Within HSE06-D3(BJ)//r2SCAN+rVV10, the reaction SiF4(g) → SiF3* + F* (dissociative adsorption; SiF3 goes to the Ge rest atom and F to the Ge adatom) at an adatom and the nearest rest atom (bare Ge and bare Ge) on clean germanium (111) surface with a 2×2 array of adatoms (1.66 nm² slab cell) (remark: not checked against measurements) is found to have an adsorption energy before reaction (negative if bound) of -0.30 eV and a reaction energy (from the separated reactants to the product) of -0.22 eV.
Within HSE06-D3(BJ)//r2SCAN+rVV10, the reaction Al-O-H* + AlMe3 → Al-O-AlMe2* + CH4 (next cycle's ligand exchange; following O-H* + AlMe3 → O-AlMe2* + CH4 and then O-AlMe2* + H2O → O-AlMe(OH)* + CH4 and then O-AlMe(OH)* + H2O → O-Al(OH)2* + CH4; the grafted Al is bonded to one O and one OH of the surface) on α-cristobalite SiO2(101) surface with 4.9 single silanol groups/nm² (periodic cell with a 1.63 nm² cross section) (remark: not checked against measurements; the reference surface relaxed to a lower form; the starting fragment isn't quite the equation's) is found to have an adsorption energy before reaction (negative if bound) of -1.57 eV, a reaction energy (from the separated reactants to the separated products) of -1.46 eV, a reaction energy (from the separated reactants to the separated products, at the best site found) of -1.84 eV, a reaction energy (from the separated reactants to the adsorbed products, before desorption) of -1.69 eV and a desorption energy of the gaseous product of 0.23 eV.
Within RPBE//r2SCAN+rVV10, the etch step (*Si)2SiI2 + I(g) → (*Si)SiI3 + *Si• (I• breaking the Si-Si back bond; once the site has reacted with 1 HI) on Si(100)-(2×1) surface with every surface dimer terminated by one H per atom (lateral cell area of 1.18 nm²) (remark: not checked against measurements; without the halogen atom's spin-orbit coupling) is found to have an adsorption energy before reaction (negative if bound) of -0.15 eV.
The etch step (*N)2(*NH)Si(NH2) + HF(g) → (*N)2(*NH)SiF + NH3(g) (HF replacing NH2) on amorphous Si3N4 with 4.3 NH2 and 4.3 NH per nm² (at the Si that starts bonded to N at 1.71, N at 1.71, N at 1.81 and N at 1.85 Å, whose 1.71 Å bond breaks, 1.16 nm² cell) was studied in HSE06-D3(BJ)//r2SCAN+rVV10 (remark: not checked against measurements; a proton is already shared or passed in the adsorbed state; one patch of a glass that a learned potential made; one site of one small amorphous model; the surface is metastable, as it has a lower form), where its adsorption energy before reaction (negative if bound) equals -0.86 eV.
Within ωB97M-V//r2SCAN+rVV10, the etch step *HfBr3 + HBr(g) → *HfBr3-Br + H (on 1 O), where Br is shared with Hf and Hf (HBr splitting its H-Br bond; once the site has reacted with 3 HBr) on amorphous HfO2 with an unpassivated surface (lateral cell area of 1.19 nm²) (remark: not checked against measurements; one patch of a glass that a learned potential made) is found to have an adsorption energy before reaction (negative if bound) of -0.29 eV.